Simulation summary

compound, space group, case, observed, functional, remark, result
AgIn12Bi6, #148, "(0001) slab, d_slab = 9.2 Å", -, GGA-PBEsol, -, E_vac − E_F 3.92 eV
CrRh8, #139, -, -, GGA-PBEsol, -, volume per atom 13.3 Å³/atom
ScPtAgZn, F-43m, -, -, r²SCAN, -, length of lattice vector a 6.420 angstrom; calculated density 10.38 g cm⁻³; mean nearest-neighbour distance 2.780 angstrom; minimum nearest-neighbour distance 2.780 angstrom
HgZn3Se4, P3m1, "Ag substituting for Hg, 1 in 4", -, r2SCAN+D4, "doubtful: the moment doesn't fit the electron count, so bands are partly filled on this k-mesh", M_tot per cell 0.555 μB; maximum spin magnetic moment on a single atom 0.094 μB
SiSe2, #12, "Te_Se, 1/24 substitution", undoped SiSe2 (phase not stated): band gap = 2.4 eV, LDA, -, computed widest DOS gap near the Fermi level E_F 1.706 eV; computed occupied-unoccupied gap 1.706 eV
NiAs-type TiSe, -, "Nb_Ti, 1/18 substitution", -, GGA-PBEsol, -, substitution energy E_sub 0.94 eV
SrSc2O4, #227, "Cd_Sc, 1/8 substitution", -, LDA, -, M_tot per cell 0.935 μB; maximum spin magnetic moment on a single atom 0.130 μB
Ag5Ga4, #139, "(110) slab, d_slab = 21.0 Å", -, HSE, doubtful: it includes the strain energy of another functional's geometry, surface energy γ 0.49 J/m2
Hf2ZnC, #194, "(10-10) slab, d_slab = 5.6 Å", -, GGA-PBEsol, -, E_vac − E_F 3.84 eV
PbCdSn2Se4, #12, -, -, GGA-PBEsol, -, mean interatomic distance between selenium and its 6 nearest neighbouring atoms 2.963 angstrom
Ti3Fe5RuGe3, #44, -, -, r²SCAN, -, formation enthalpy -0.35 eV atom⁻¹
ZnAs2, #96, "(001) slab, d_slab = 9.7 Å", bulk ZnAs2 (P21/c): band gap = 0.92 eV, HISS, -, computed energy band gap 2.00 eV
SrCuGe, #109, "(100) slab, d_slab = 8.6 Å", -, optB88-vdW, -, E_vac − E_F 3.31 eV
Hf8C4N, #166, "Si_C (site 1 of 2), 1/8 substitution", -, r2SCAN+D3(BJ)-ATM, doubtful: it includes the strain energy of another functional's geometry, substitution energy E_sub 2.81 eV
BaAu2Sn, #166, "(10-10) slab, d_slab = 8.2 Å", -, GGA-PBEsol, -, average DOS within approximately ±0.2 eV of the Fermi level 0.376 states/eV per atom
Ag3O, #162, "neutral Vac_Ag, 24-site supercell", -, GGA-PBEsol, -, average DOS within approximately ±0.4 eV of the Fermi level 0.358 states/eV per atom